Calculated properties

At the r²SCAN level, a Cu(Ta) center in TaC (Fm3̄m, #225) (remark: not checked against measurements) shows a solution energy of Cu relative to bulk Cu and bulk Ta of 3.92 eV. According to r²SCAN, Ni on In's site in bixbyite In2O3 (Ia-3) (in its lowest form at each charge) (remark: not checked against measurements) has a relaxation volume of the defect with charge +1, electron chemical potential at the VBM of -12.1 Å3, a relaxation volume for q = +1, EF at the CBM of -6.7 Å3, a change in formation energy per unit tensile biaxial strain in the (001) plane for charge state +1 with the Fermi level at the valence band maximum of 128 meV/%, a minimum ∂E_form/∂ε over orientations, uniaxial tension along [110] with lateral relaxation, charge state +1, Fermi level at Ev of 29 meV/% and a max. dE_f/dε over orientations (uniaxial stress ∥ [110], tensile ε > 0, q = +1, EF = E_VBM) of 58 meV/%.